Calculated properties

## Mn2Cu3 (I4/mmm, no. 139), -1% [100] uniaxial strain
DFT-PBEsol results
density of states within about 0.2 eV of the Fermi level: 0.631 states/eV per atom
spin polarisation near the Fermi level: -42.35 %
largest spin moment on one atom: 3.450 μB
energy relative to the unstrained cell: -0.008 meV/atom
uniaxial stress, positive in tension: 0.021 GPa

## SnSSe (P-6m2, no. 187)
PBE+D3(BJ) results
density of states within about 0.2 eV of the Fermi level: 0.417 states/eV per atom

## AgMnO2 (R-3m, no. 166)
DFT-PBEsol results
density of states within about 0.2 eV of the Fermi level: 0.501 states/eV per atom
mean Fermi velocity: 2.675 10⁵ m/s
spin polarisation near the Fermi level: -56.49 %
largest spin moment on one atom: 2.255 μB

## RuCuAl (Fmmm), +2.4% uniaxial strain along [001]
DFT-PBEsol results
density of states within about 0.2 eV of the Fermi level: 0.655 states/eV per atom
energy relative to the unstrained cell: 3.423 meV/atom
uniaxial stress, positive in tension: 3.215 GPa

## Ta (Im-3m)
DFT-PBEsol results
density of states within about 0.2 eV of the Fermi level: 1.308 states/eV per atom
mean Fermi velocity: 6.118 10⁵ m/s
shear modulus (Hill average): 69.56 GPa
Young's modulus (Hill average): 187.6 GPa
elastic constant C11: 287.9 GPa
elastic constant C12: 165.9 GPa
lab value: shear modulus 68.6 GPa (bcc), Young's modulus 190 GPa, C11 266 GPa (bcc), C12 157.4 GPa (single crystal, 300 K, adiabatic)

## TaPtSe4 (P2/m, no. 10), at 2 GPa
vdW-DF results
density of states within about 0.2 eV of the Fermi level: 0.587 states/eV per atom

## FeB-type titanium monoboride, [001]–[010] shear strain: +6.75%
DFT-PBE results
density of states within about 0.2 eV of the Fermi level: 0.518 states/eV per atom

## Sr3Ca3Au2Hg2 (Amm2), +2% biaxial strain in the (001) plane
PBE+D3 results
remark: doubtful
density of states within about 0.2 eV of the Fermi level: 0.580 states/eV per atom

## FeTaSe4, nanosheet
DFT-r2SCAN results
density of states within about 0.2 eV of the Fermi level: 0.243 states/eV per atom

## Fe2BiCl, nanosheet
DFT-PBEsol results
density of states within about 0.2 eV of the Fermi level: 0.456 states/eV per atom
spin polarisation near the Fermi level: 16.81 %
largest spin moment on one atom: 2.462 μB

## Li2Cd2NAs (R3m, no. 160)
DFT-PBE results
density of states within about 0.2 eV of the Fermi level: 0.100 states/eV per atom

## AuCu2 (I4/mmm, no. 139)
DFT-PBE results
density of states within about 0.2 eV of the Fermi level: 0.303 states/eV per atom
mean Fermi velocity: 10.42 10⁵ m/s